Ca3GaN3 [P6_3/m]; HSE06 hybrid DFT; ΔHf -0.77 eV per atom
BaTa2O6 [P-31m]; HSE06 hybrid DFT; calculated Eg^dir 6.13 eV; calculated fundamental gap including spin–orbit effects 5.92 eV; vs expt.: BaTa2O6 (orthorhombic): band gap 4.1 eV; BaTa2O6 (tetragonal, P4/mbm): band gap 3.8 eV
Cd2ScSbO6 [R3]; r2SCAN meta-GGA; ΔHf -2.08 eV per atom
La3Se4 [I-43d]; r2SCAN meta-GGA; r2SCAN resistivity of a square wire of width 8 nm at 300 K, including any spin-orbit correction 381.8 μΩ cm; r2SCAN Drude scattering time τ of electrons at 300 K, including any SOC correction 3.3 fs; phonon contribution to the resistivity at 77 K from Ziman's formula with the r2SCAN functional and any spin-orbit coupling (SOC) correction 74.94 μΩ cm; ħω_p (r2SCAN, incl. any SOC correction) 2.03 eV; relative increase in electron-phonon resistivity with temperature at 300 K in r²SCAN (spin-orbit correction included, if any) 0.343 % per K; resistivity anisotropy ρ_max/ρ_min (r2SCAN, with any spin-orbit correction) 1.00
ZnSc6S4 [C2/m], spin-orbit: if heavy; linear response in r2SCAN; EPC constant λ 0.29
ScInTe3 [Cmc2_1]; a calculation of effective masses (r2SCAN on HSE06+D3's structure, without spin-orbit coupling); minimum eigenvalue of the hole effective-mass tensor 0.30 m_e; effective hole mass mh* along the direction of largest mass 0.70 m_e; hole density-of-states effective mass 0.48 m_e; VB1–VB2 splitting at the VBM 0.10 eV; minimum splitting between the top two valence bands near the VBM 0.04 eV; absolute VBM offset between spin channels 0.00 eV
Li2SiS3 [Cc]; r2SCAN+rVV10; net spin moment 0.00 μB per atom
Fe5Sn [Cmmm]; r2SCAN+rVV10; bandwidth of hyperbolic dispersion 0.00 eV; chroma 2; L* 77; red–green coordinate a* 2; CIE 1976 colour parameter b* 1; lowest principal plasma energy 5.29 eV
LiSiON [Pca2_1]; r2SCAN meta-GGA; bulk modulus B0 112 GPa
Hg3HfS2Cl6 [P21/c]; r2SCAN+rVV10; ΔHf -1.27 eV per atom
Y2CuTe [Cmcm]; r2SCAN+rVV10; net spin moment 0.00 μB per atom
YAuIn2 [I4/mmm], (116) face; r2SCAN meta-GGA; work function 3.90 eV
Ce2CoSi2 [C2/m]; r2SCAN meta-GGA (remark: the magnetic order is undecided); net spin moment 0.23 μB per atom
In5As3Se3 [Cm], temperature: 300; r2SCAN+rVV10; maximum directional lattice thermal conductivity at 300 K from the Boltzmann transport equation with r2SCAN 5.77 W/mK; average lattice thermal conductivity κL at 300 K without isotope scattering (Boltzmann transport equation, r2SCAN) 5.11 W/mK; four-phonon scattering rate of heat-carrying phonons normalized to their total rate at 300 K (Boltzmann equation, r2SCAN functional) 11.0 %; κ-weighted median phonon MFP (r2SCAN, BTE, 300 K) 112.6 nm; r2SCAN phonon thermal conductivity in the a direction at 300 K from Boltzmann transport theory 5.47 W/mK; r2SCAN lattice thermal conductivity κL in the b direction at 300 K from the phonon Boltzmann equation 4.12 W/mK
InCrCl6 [C2], (10-1) surface; r2SCAN meta-GGA; surface energy 0.29 J/m^2
LiMg2Ag2 [Cmcm]; r2SCAN meta-GGA; average volume per atom 17.8 Å³ per atom